LaAgN (No. 129)
functional: DFT (r2SCAN)
resistivity times mean free path, ρλ (along c): 37.85 10⁻¹⁶ Ω m²

La2Ni3Sn (P-6m2)
functional: DFT (r2SCAN)
resistivity times mean free path, ρλ (along c): 32.27 10⁻¹⁶ Ω m²

Ag3Au2Zn (No. 123)
functional: DFT (r2SCAN)
resistivity times mean free path, ρλ (along c): 9.665 10⁻¹⁶ Ω m²

CaRhSn3 (No. 107)
functional: DFT (r2SCAN)
resistivity times mean free path, ρλ (along c): 16.05 10⁻¹⁶ Ω m²

Ti2Ru (P4/mmm)
functional: DFT (r2SCAN)
resistivity times mean free path, ρλ (along c): 16.62 10⁻¹⁶ Ω m²

ordered ZrW0.5Mo0.5 (No. 99)
functional: DFT (r2SCAN)
resistivity times mean free path, ρλ (along c): 14.48 10⁻¹⁶ Ω m²

SrYPt2Ga2 (P-3m1)
functional: DFT (r2SCAN)
resistivity times mean free path, ρλ (along c): 28.64 10⁻¹⁶ Ω m²

TiTaHfRu3 (P3m1)
functional: DFT (r2SCAN)
resistivity times mean free path, ρλ (along c): 13.14 10⁻¹⁶ Ω m²

ScRh3B2 (No. 191), on the lattice of YRh3B2
functional: DFT (r2SCAN)
resistivity times mean free path, ρλ (along c): 5.982 10⁻¹⁶ Ω m²

MgAu3In2 (No. 164), on the lattice of MgRh3In2
functional: DFT (r2SCAN)
resistivity times mean free path, ρλ (along c): 9.674 10⁻¹⁶ Ω m²

Mg2Si (No. 129)
functional: DFT (r2SCAN)
resistivity times mean free path, ρλ (along c): 37.51 10⁻¹⁶ Ω m²

SrCa3Li2 (P4mm), on the lattice of SrCa3Zn2
functional: DFT (PBEsol)
resistivity times mean free path, ρλ (along c): 16.93 10⁻¹⁶ Ω m²

Cu2InSb2 (P-3m1)
functional: DFT (r2SCAN)
resistivity times mean free path, ρλ (along c): 18.65 10⁻¹⁶ Ω m²

HfRuN (No. 129)
functional: DFT (r2SCAN)
resistivity times mean free path, ρλ (along c): 69.55 10⁻¹⁶ Ω m²

YScGa (No. 129)
functional: DFT (r2SCAN)
resistivity times mean free path, ρλ (along c): 43.07 10⁻¹⁶ Ω m²

AgAsSe (No. 164), on the lattice of CuAsSe
functional: DFT (r2SCAN)
resistivity times mean free path, ρλ (along c): 47.83 10⁻¹⁶ Ω m²